When a substitutional Ga impurity at the Pt site (Ga<sub>Pt</sub>) in PtPd<sub>2</sub> (space group P-3m1) (1 in 9) is calculated with MACE-MPA-0 (machine-learned potential), the substitution energy is -1.70 eV.